Simulation summary

Task: estimate the an independent-particle absorption spectrum (r²SCAN, shifted to HSE06's gap) result for KSbS2 [C2/c, no. 15].
Answer: ion-clamped dielectric constant within the independent-particle approximation (IPA) 5.59, static birefringence Δn (IPA) 0.563, independent-particle refractive index in the long-wavelength limit 2.37, polarization anisotropy of the absorption onset 0.53 eV and calculated absorption onset offset E_onset − E_g 0.19 eV

Q: What does HSE06 give for CdCu2GeO4 [C222, no. 21]?
A: The magnetic moment is 0.00 Bohr magnetons per atom.

Q: What does HSE06 give for GaInI2 [Amm2, no. 38]?
A: The calculated minimum direct band gap is 1.76 eV.

Q: What does r2SCAN give for GaBr2O6Cl [C2, no. 5]?
A: The cell volume per atom is 18.6 Å^3/atom.

Task: estimate the optB86b-vdW result for NbON [I41md].
Answer: density ρ 5.16 g/cm3

Q: What does Boltzmann equation in PET-MAD, on a structure that the potential relaxed and DFT didn't give for CsScO2 [Pna21] (temperature: 300)?
A: The mean relative phonon linewidth at 300 K (BTE, machine-learning potential) is 10.0 %.

Task: estimate the r²SCAN with independent particles and HSE06's gap result for SbSeBr [Pnma].
Answer: maximum theoretical power conversion efficiency (PCE) of a solar absorber layer 50 nm thick 8.6 %

Q: What does r2SCAN give for GaLa3 [Pm-3m, no. 221]?
A: The density ρ is 6.73 g/cm3, the energy relative to the most stable decomposition products is 64 meV per atom, the crystal binding energy relative to isolated atoms is 3.97 eV atom⁻¹ and the N(E_F) is 1.44 per eV per atom.

Q: What does r2SCAN give for Ga2HgPt3 [P6/mmm, no. 191]?
A: The density ρ is 14.01 g/cm3, the crystal binding energy relative to isolated atoms is 4.37 eV atom⁻¹ and the N(E_F) is 0.289 per eV per atom.

Task: estimate the r2SCAN result for Hg2Sr [P6/mmm, no. 191].
Answer: hyperbolic bandwidth 0.00 eV, chroma in the L*a*b* color space 12, lightness L* 80, a* (+ red, − green) 6, CIE 1976 colour parameter b* 11 and minimum plasma frequency over polarization directions 4.47 eV

Q: What does rev-vdW-DF2 give for TaHgS2 [Aem2, no. 39]?
A: The ΔE_f is -0.86 eV atom⁻¹.

Task: estimate the r²SCAN+rVV10 result for Ca2TlSbTe4 [P21/m, no. 11].
Answer: cell volume per atom 32.8 Å^3/atom

Task: estimate the PBE result for LaGeBi [Cmcm, no. 63].
Answer: magnetic moment 0.00 Bohr magnetons per atom

Q: What does r²SCAN, on the structure from HSE06, of the electrons alone, at long wavelengths give for BiTaO4 [P2/c]?
A: The refractive index n (r2SCAN) is 2.390 and the r²SCAN-calculated refractive index anisotropy Δn is 0.196.

Task: estimate the r²SCAN+rVV10 result for InThLa6 [Fm-3m, no. 225].
Answer: cell volume per atom 32.8 Å^3/atom

Task: estimate the PBEsol result for Ga5Si11As4 [P-4m2, no. 115].
Answer: full-QHA α_V/3 at 300 K (PBEsol) 3.5 ppm/K and degree of compensation of positive thermal expansion by NTE modes at T = 300 K, calculated with PBEsol 40 %